Simulation summary

Within LAK on r²SCAN geometries, an O atom (bonded to 3 Ga and 1 Zn; 3.28 Å from the defect) at interstitial H (charge -1; as a hydroxyl; nearest metals In at 2.5 Å, In at 2.7 Å, Ga at 2.9 Å, In at 3.0 Å and Ga at 3.0 Å) in InGaZnO4 (amorphous, low density, 5.53 g/cm³) (remark: such values missed their lab check; a learned potential made the glass; it may ionize in a larger cell; metals trap two of the electrons, and in HSE06 such forms are almost never as stable as charge +1) is found to have an electric quadrupole coupling constant C_Q of the O-17 nucleus of 3.76 MHz.